First-principles data

Calculations on O vacancy in amorphous In–Ga–Zn–O with a cation ratio In:Ga:Zn of 3:1:2 (168-atom sample no. 1, Fermi level at the conduction band minimum, against ½O2) with HSE06 hybrid DFT (remark: a learned potential made the glass; not checked against measurements; corrected for the glass's own relaxation) yield a formation energy of the energetically most favourable site, charge +2 of 1.12 eV.
Calculations on O vacancy in amorphous In–Ga–Zn–O with a cation ratio In:Ga:Zn of 1:4:1 (174-atom sample no. 4, Fermi level at the conduction band minimum, against ½O2) with HSE06 (relaxed in HSE06) (remark: a learned potential made the glass; not checked against measurements) yield a formation energy of the energetically most favourable site, charge +2 of 2.90 eV and a formation energy of the energetically most favourable site, charge 0 of 2.33 eV.
With HISS, we obtain for a-Ga-Zn-O (Ga:Zn = 2:1) containing an H_i defect (168-atom sample no. 3, Fermi level at the conduction band minimum, against ½H2) (remark: a learned potential made the glass; not checked against measurements) a formation energy of the energetically most favourable site, charge +1 of -0.13 eV and a formation energy at the most stable site in charge state -1 (hydride only at charge -1) of 0.15 eV.
Calculations on interstitial H in amorphous InGaZnO4 (168-atom sample no. 1, Fermi level at the conduction band minimum, against ½H2) with HSE06 (relaxed in HSE06) (remark: a learned potential made the glass; not checked against measurements) yield a formation energy of the energetically most favourable site, charge +1 of -1.05 eV and a formation energy at the most stable site in charge state -1 (hydride only at charge -1) of 0.49 eV.
With HISS, we obtain for a-Ga-Zn-O (Ga:Zn = 1:1) containing an H_i defect (162-atom sample no. 6, Fermi level at the conduction band minimum, against ½H2) (remark: a learned potential made the glass; not checked against measurements) a formation energy of the energetically most favourable site, charge +1 of -0.13 eV and a formation energy at the most stable site in charge state -1 (hydride only at charge -1) of 0.03 eV.
With DD-PBE0, we obtain for oxygen vacancy in amorphous Ga–Zn–O (Ga:Zn = 1:2) (156-atom sample no. 3, Fermi level at the conduction band minimum, against ½O2) (remark: a learned potential made the glass; not checked against measurements) a formation energy of the energetically most favourable site, charge +2 of 4.51 eV and a formation energy of the energetically most favourable site, charge 0 of 2.81 eV.
With HISS, we obtain for O vacancy in amorphous In–Ga–Zn–O with a cation ratio In:Ga:Zn of 10:1:1 (177-atom sample no. 1, Fermi level at the conduction band minimum, against ½O2) (remark: a learned potential made the glass; not checked against measurements) a formation energy of the energetically most favourable site, charge +2 of 2.57 eV and a formation energy of the energetically most favourable site, charge 0 of 2.92 eV.
Calculations on interstitial H in amorphous In-Ga-Zn oxide (In:Ga:Zn = 1:1:4) (156-atom sample no. 3, Fermi level at the conduction band minimum, against ½H2) with HSE06 (relaxed in HSE06) (remark: a learned potential made the glass; not checked against measurements) yield a formation energy of the energetically most favourable site, charge +1 of -0.90 eV, a formation energy at the most stable site in charge state -1 (hydride only at charge -1) of 0.63 eV and a minimum formation energy across sites in the -1 charge state (O–H configuration with two electrons trapped nearby) of 0.46 eV.